Computed values

Compound	Space group	Case	Functional	Remark	Result
Mo (molybdenum)	Im-3m	isotropic in-plane tensile strain, (100) orientation, out-of-plane lattice spacing optimized	DFT-PBEsol	not checked against measurements	ideal biaxial strength (first maximum of the true stress) 29.1 GPa; biaxial ε_eng at σ_peak 8 %
TiSi2 (titanium disilicide)	Fddd	C54 structure, axes b < a < c, in biaxial tension in (001), equal strains in the plane, free along its normal	DFT-PBEsol	not checked against measurements	ideal biaxial strength (first maximum of the true stress) 22.5 GPa; biaxial ε_eng at σ_peak 18 %
Ta (tantalum)	Im-3m	isotropic in-plane tensile strain, (110) orientation, out-of-plane lattice spacing optimized	DFT-PBEsol	not checked against measurements; in r2SCAN an instability sets in before the peak	ideal biaxial strength (first maximum of the true stress) 16.2 GPa; biaxial ε_eng at σ_peak 12 %
WSi2	I4/mmm	C11b structure, in biaxial tension in (100), equal strains in the plane, free along its normal	DFT-r2SCAN	not checked against measurements; in r2SCAN an instability sets in before the peak	ideal biaxial strength (first maximum of the true stress) 32.8 GPa; biaxial ε_eng at σ_peak 11.4 %; σ_ideal/M_biaxial 0.058
SiC (silicon carbide)	P63mc	4H phase, isotropic in-plane tensile strain in (10-10), relaxed along the plane normal	RPBE	not checked against measurements; in r2SCAN an instability sets in before the peak	ideal biaxial strength (first maximum of the true stress) 41.8 GPa; biaxial ε_eng at σ_peak 18 %
InP (indium phosphide)	F-43m	isotropic in-plane tensile strain, (111) orientation, out-of-plane lattice spacing optimized	DFT-PBEsol	not checked against measurements	ideal biaxial strength (first maximum of the true stress) 11.8 GPa; biaxial ε_eng at σ_peak 20 %
TaN (tantalum nitride)	P-6m2	WC-type phase, biaxial tension in (11-20), ε_xx = ε_yy, σ_zz = 0, z normal to the plane	RPBE	not checked against measurements	ideal biaxial strength (first maximum of the true stress) 46.5 GPa; biaxial ε_eng at σ_peak 12 %
HfO2 (hafnium oxide)	P21/c	baddeleyite cell with a < b < c and monoclinic angle 100°, strained equibiaxially in tension in (001), out-of-plane dimension free to relax	RPBE	not checked against measurements; the crystal gives way abruptly	ideal biaxial strength (first maximum of the true stress) 11.1 GPa; biaxial ε_eng at σ_peak 3.8 %
GaAs (gallium arsenide)	F-43m	isotropic in-plane tensile strain, (100) orientation, out-of-plane lattice spacing optimized	HSE06 on r2SCAN geometries	not checked against measurements; a rough estimate, from a coarse k-mesh	ideal strength under biaxial loading estimated at the strain where the r2SCAN stress–strain curve peaks 12.0 GPa
Si3N4 (silicon nitride)	P63/m	β-Si3N4 type, (10-10) biaxial tension with equal in-plane strains, zero stress along the plane normal	DFT-r2SCAN	not checked against measurements; the crystal gives way abruptly	ideal biaxial strength (first maximum of the true stress) 44.4 GPa; biaxial ε_eng at σ_peak 13.5 %
Si (silicon)	Fd-3m	isotropic in-plane tensile strain, (100) orientation, out-of-plane lattice spacing optimized	HSE06 on r2SCAN geometries	not checked against measurements; a rough estimate, from a coarse k-mesh	ideal strength under biaxial loading estimated at the strain where the r2SCAN stress–strain curve peaks 17.9 GPa
Ga2O3 (gallium oxide)	C2/m	β-Ga2O3 structure type with b < c < a and β = 104°, under (010) biaxial tension, equal in-plane strains, zero out-of-plane normal stress	DFT-PBEsol	not checked against measurements; in r2SCAN an instability sets in before the peak	ideal biaxial strength (first maximum of the true stress) 22.0 GPa; biaxial ε_eng at σ_peak 9.5 %
Cu	Fm-3m	in biaxial tension in (110), equal strains in the plane, free along its normal	RPBE	not checked against measurements; in r2SCAN an instability sets in before the peak	ideal biaxial strength (first maximum of the true stress) 19.0 GPa; biaxial ε_eng at σ_peak 20 %
CoSi2	Fm-3m	fluorite-type structure, in biaxial tension in (111), equal strains in the plane, free along its normal	DFT-PBEsol	not checked against measurements; in r2SCAN an instability sets in before the peak	ideal biaxial strength (first maximum of the true stress) 31.9 GPa; biaxial ε_eng at σ_peak 20 %
NiSi (nickel monosilicide)	Pnma	MnP-type cell with c > a > b, balanced biaxial tensile strain in (010), normal direction unconstrained	DFT-r2SCAN	not checked against measurements; the functionals may not fail in the same way; not well converged with the k-mesh, so an early peak may not be real	ideal biaxial strength (first maximum of the true stress) 3.09 GPa; biaxial ε_eng at σ_peak 2.5 %; σ_ideal/M_biaxial 0.021
MoSi2	I4/mmm	C11b structure, in biaxial tension in (110), equal strains in the plane, free along its normal	DFT-PBEsol	not checked against measurements; in r2SCAN an instability sets in before the peak	ideal biaxial strength (first maximum of the true stress) 34.5 GPa; biaxial ε_eng at σ_peak 14 %
RuAl	Pm-3m	in biaxial tension in (100), equal strains in the plane, free along its normal	DFT-PBEsol	not checked against measurements; in r2SCAN an instability sets in before the peak	ideal biaxial strength (first maximum of the true stress) 31.9 GPa; biaxial ε_eng at σ_peak 16 %